Calculated properties

[HSE] LaAt3, I substituting for At (2-fold site) in a sheet, 1 in 24: calculated widest gap near the Fermi level = 2.707 eV, calculated gap between filled and empty levels = 2.707 eV
[r²SCAN] monoclinic ordered Sn0.25Ge0.25Si0.5O2 (P2/m), Sb_Sn center, on 1 of 4 sublattice sites: calculated widest gap near the Fermi level = 2.588 eV, calculated gap between filled and empty levels = 0.000 eV
[r²SCAN] Pd12InSb3 (P4/mmm): lattice constant a = 4.019 Å, lattice constant c = 16.01 Å
[r2SCAN+SOC] tetragonal SrCa6Mg2 (P4/mmm): density of states within about 0.4 eV of the Fermi level = 1.012 states/eV per atom
[r2SCANh] monoclinic Pb7S2Se2Te3 (C2/m), neutral Te_Se center, cell size N_atoms = 42: calculated widest gap near the Fermi level = 1.103 eV, calculated gap between filled and empty levels = 1.103 eV
[HISS] Sc5SbTe4 (I4/m), (001) surface, 8.7 Å film: work function = 3.1 eV
[HSE] LaSc5Zn4, (101) film, about 10 Å thick (on the ordered crystal's own axes), with Mg for the outermost Sc: calculated band gap = 0.0 eV
[GGA-PBEsol] tetragonal Ti2MoNi (P4/mmm): energy of formation = -0.3 eV/atom
[mTASK] Mg2YCu2Ge2 (R-3m), Sb substituting for Ge, 1 in 8: density of states within about 0.4 eV of the Fermi level = 0.183 states/eV per atom
[r²SCAN] Ba2MgAu6Si (R-3m), Ag substituting for Au, 1 in 18: substitution energy = 0.7 eV
[MS1] Co3NiAl4 (P4/mmm): density of states within about 0.4 eV of the Fermi level = 0.337 states/eV per atom, spin polarisation near the Fermi level = 23.04 %, largest spin moment on one atom = 0.554 μB
[r²SCAN] B-Nb2O5, Ge_Nb center, on 1 of 8 sublattice sites: substitution energy = 6.6 eV
[optB86b-vdW] Pt2Al3 (P-3m1), Ga substituting for Pt, 1 in 18: density of states within about 0.4 eV of the Fermi level = 0.170 states/eV per atom
[r2SCAN+rVV10] VZn3Pt5 (Imm2) (remark: doubtful: the cells may be in different spin or electronic states, so their differences needn't come from the stated change): volume = 14 Å³/atom
[SCAN+rVV10] orthorhombic Be3ZnSeTe3 (Pmm2): volume = 22 Å³/atom
[PBEsol+U] CaPuO4 (R-3m), (11-20) surface, 5.8 Å film: calculated band gap = 0.2 eV